DFT results

ZrS2O6 (space group P-3m1, No. 164); LDA; atomic volume 14 A^3/atom
In3AsSb2 (space group P-3m1, No. 164), +1.6% uniaxial strain along [0001], other dimensions held; BLYP; mean density of states in a window of roughly ±0.4 eV centred on E_F 0.554 states/eV per atom
SnAl3IrY3Ge (space group P-6, No. 174), -1.5% uniaxial strain along [11-20]; HSE06; calculated bandgap 0.0 eV
CoLaGe (space group P4/nmm, No. 129), -2.25% biaxial strain in the (001) plane; HSE06; calculated bandgap 0.0 eV